At the DFT-r2SCAN level, rhombohedral Nb4W2RhCu (R-3m) shows a volume of 16 Å³ per atom. At the HSE06+D3(BJ) level, triclinic C9H5F3MoO3 (P1) shows a lowest optical phonon at the zone centre (negative if imaginary) of 33.43 cm⁻¹. At the SevenNet-0 (machine-learned potential) level, MnGe (P213) (+2% biaxial strain in the (111) plane) shows a volume of 14 Å³ per atom. At the r2SCAN+D3(BJ) level, monoclinic C5H4I2OS2 (C2/c) shows an electron effective mass of 1.02 electron masses. At the MGGAC level, orthorhombic Ta3Co (Cmmm) (at 8 GPa) shows a density of states within about 0.2 eV of the Fermi level of 0.988 states/eV per atom and a mean Fermi velocity of 3.261 10⁵ m/s. According to HSE06+D3, trigonal In5Ga3Se7S (P3m1) has a calculated smallest direct gap of 1.321 eV. According to OFR2, hexagonal Mg2RhAl (P63/mmc) has a formation energy of -0.5 eV per atom. At the PET-OMat-S (machine-learned potential) level, trigonal CuAg3Au3In3 (P3m1) shows a bulk modulus of 77 GPa. According to DFT-PBEsol, monoclinic Ca2N2S (C2/c) (at 2 GPa) has a density of states within about 0.2 eV of the Fermi level of 0.515 states/eV per atom. According to DFT-r2SCAN, tetragonal Cd5Se4Te (I4/mmm) has a reflectance at 589 nm of 33.00 %, a refractive index at 589 nm of 3.658, an extinction coefficient at 589 nm of 0.378 and an extinction coefficient at 193 nm of 1.843. At the SevenNet-l3i5 (machine-learned potential) level, monoclinic MgBH5 (C2/c) (remark: without LO-TO splitting) shows a highest zone-center phonon of 2389 cm⁻¹. At the MACE-MPA-0 (machine-learned potential) level, orthorhombic NiAu5In2 (Pmm2) shows a shear modulus (Hill average) of 17.44 GPa, a Young's modulus (Hill average) of 49.70 GPa, a Poisson's ratio (Hill average) of 0.424, a longitudinal speed of sound in a polycrystal of 3.007 km/s, a transverse speed of sound in a polycrystal of 1.090 km/s and an elastic Debye temperature of 140.6 K.